formula & symmetry & case & functional & result \\
\hline
chalcopyrite CuInS2 & I-42d & Tl_In, Tl doping level: 25% & r2SCAN & lattice constant a 5.550 Å; c-axis length 11.17 Å; average of the 4 shortest interatomic distances from the doping site 2.580 Å; per-atom volume change ΔV/V_0 1.353 % \\
LiTlSe2 & I-42d & Ga_Tl, sublattice concentration 1/8 & r2SCAN & lattice constant a 6.001 Å; c-axis length 11.90 Å; average of the 4 shortest interatomic distances from the doping site 2.423 Å; per-atom volume change ΔV/V_0 -1.881 % \\
HfIrGa5 & P4/mmm & Ge_Ga (12-fold site), Ge doping level: 10% & r2SCAN & lattice constant a 4.254 Å; c-axis length 6.566 Å; average of the 12 shortest interatomic distances from the doping site 2.924 Å; per-atom volume change ΔV/V_0 0.736 % \\
HgAs2 & I4122 & - & r2SCAN & lattice constant a 8.070 Å; c-axis length 4.812 Å; volumetric mass density 7.428 g/cm³; mean distance to the closest neighbouring atom 2.545 Å; average distance between Hg and its 4 nearest neighbours 2.756 Å \\